DFT-r2SCAN predicts that the hexagonal TiTaN2(10-11) surface [P63/mmc] has a work function of 3.4 eV.
DFT-r2SCAN predicts that monoclinic ThHfO4 [C2/c] has a bulk modulus of 178 GPa.
DFT-r2SCAN predicts that a He interstitial in rhombohedral NaNbN2 [R3] has a binding energy of one added He atom of -0.05 eV, a volume that one added He atom takes up of 0.8 Å³ and a change of the cell's net moment with one He atom added of 0.00 μB.
r²SCAN+rVV10 gives monoclinic CsAsSeS5 [P21/m] an elongation of the equilibrium shape of 1.12, a flatness of the equilibrium shape of 1.31, a share of the equilibrium shape on its main form of face of 21 %, a mean surface energy of the equilibrium shape of 0.16 J/m², a formation energy of a 5 nm particle of -0.345 eV per atom and a sphericity of the equilibrium shape of 0.91.